Ag₈Au (I4/mmm), (100) surface, 12.9 Å slab / PBEsol (remark: doubtful) / density of states within about 0.2 eV of the Fermi level: 0.262 states/eV per atom